tetragonal InAgNa₂P₂ [No. 115]
functional: PBE
softest optical mode frequency at q = 0 (negative if unstable): 41.07 cm^-1

hexagonal Hg₂La [No. 191], under biaxial strain of -2% in the (0001) plane
functional: r2SCAN
softest optical mode frequency at q = 0 (negative if unstable): 42.40 cm^-1

orthorhombic MgCaF₄ [No. 65], uniaxially strained by +1.2% along [100]
functional: PBE
softest optical mode frequency at q = 0 (negative if unstable): 72.24 cm^-1
⟨ε∞⟩: 2.042
orientationally averaged refractive index in the long-wavelength limit: 1.429

tetradymite-type Sb₂SeTe₂ [No. 166], under biaxial strain of -1.6% in the (0001) plane
functional: PBE+D3(BJ)
softest optical mode frequency at q = 0 (negative if unstable): 49.52 cm^-1

tetragonal Au₂Ba₃O₆ [No. 139]
functional: MACE-MPA-0 (machine-learned potential)
softest optical mode frequency at q = 0 (negative if unstable): 45.24 cm^-1

cubic ordered RbTa₀.₅Nb₀.₅O₃ [No. 225]
functional: MACE-MPA-0 (machine-learned potential)
softest optical mode frequency at q = 0 (negative if unstable): -199.7 cm^-1

orthorhombic InGaAsBi [No. 25]
functional: LDA
softest optical mode frequency at q = 0 (negative if unstable): 32.22 cm^-1

trigonal Hg₃S₂Se [No. 156]
functional: PET-MAD-S 1.6+D3(BJ) (machine-learned potential)
softest optical mode frequency at q = 0 (negative if unstable): 14.45 cm^-1

rhombohedral B₄P₂AsSb [No. 160]
functional: PBE
softest optical mode frequency at q = 0 (negative if unstable): 93.98 cm^-1

cubic SrF₂, under biaxial strain of -2% in the (110) plane
functional: LDA
softest optical mode frequency at q = 0 (negative if unstable): 239.2 cm^-1

orthorhombic Al₂O₃ [No. 58], at 4 GPa
functional: PBE
softest optical mode frequency at q = 0 (negative if unstable): 50.89 cm^-1
⟨ε∞⟩: 2.688
orientationally averaged refractive index in the long-wavelength limit: 1.640
measured: Al2O3 (phase not stated) at ambient pressure: electronic permittivity 3.1 (square of refractive index); Al2O3 (sapphire, R-3c) at ambient pressure: refractive index 1.768 (single crystal, at 587.6 nm)

ZrZn3 [Pm-3m]
functional: PET-MAD-S 1.6 (machine-learned potential)
softest optical mode frequency at q = 0 (negative if unstable): 111.4 cm^-1